DFT results

Crystal  Symmetry  System  Method  Remark  Result  expt.
monoclinic V3Ru2  No. 12  -  MACE-MPA-0 (machine-learned potential)  -  cell volume per atom 13.5 A^3/atom  -
tetragonal CoSnF6  No. 87  spins alternating (101) planes  PBEsol  -  maximum local spin moment 2.619 Bohr magnetons  -
51R-SiC  No. 160  +2.4% uniaxial strain along [0001]  MACE-MPA-0+D3(BJ) (machine-learned potential)  -  E_strained − E_unstrained 9.890 meV per atom; uniaxial normal stress (compression negative) 12.52 GPa  -
rhombohedral La2AsN  No. 166  -  r2SCAN  -  calculated density 6.449 g/cm³; mean nearest-neighbor separation 2.807 Å  -
orthorhombic VRuPdSi3  No. 25  on the lattice of VRuCoSi3  HSE03  -  computed energy gap 0.00 eV  -
rhombohedral Ru2Ge3  No. 167  +1% biaxial strain in the (10-10) plane, other dimensions held  PBEsol  doubtful: the gap is so narrow that the bands may be crossed or inverted  computed energy gap 0.13 eV  unstrained Ru2Ge3 (tetragonal (high-temperature), P-4c2): band gap 0.34 eV (high-temperature phase, from resistivity, resistivity vs temperature)
rhombohedral Y2CoMnO6  No. 148  -  HSE06  -  computed energy gap 0.00 eV  -
triclinic PbH3F2NOS  No. 2  at 0.5 GPa  r2SCAN+D3(BJ)  -  conduction-band effective mass 0.75 m0  -